| compound | symmetry | theory | net magnetization [μB/atom] |
|---|---|---|---|
| Na2BaFeV2O8 | C2/m | r2SCAN+U | 0.29 |
| orthorhombic PdPtTi₂ | Cmmm | r²SCAN | 0.00 |
| monoclinic Ca₂CrO₆Sc | P2₁/c | r2SCAN+U | 0.10 |
| orthorhombic CoCs₂Pt₂Se₄ | Fmmm | r2SCAN+rVV10 | 0.00 |
| triclinic AgF₁₂Rh₂ | P1̄ | r2SCAN+rVV10 | 0.33 |
| tetragonal InNb₂Ru₃ | P4/mmm | r²SCAN | 0.00 |
| orthorhombic CoF₆Fr₂Rb | Immm | r2SCAN+U | 0.00 |
| tetragonal Ca₂MnP₃Rh₄ | P4̄m2 | r²SCAN | 0.00 |
| cubic CrFeRuSi | F4̄3m | r²SCAN | 0.00 |
| orthorhombic Al₅Fe₂Zr | Cmme | r²SCAN | 0.00 |
| Rb2NaNpF6 | P-1 | r²SCAN | 0.40 |
| monoclinic AmFe₄Gd₃O₁₂ | Pm | r2SCAN+U | 0.05 |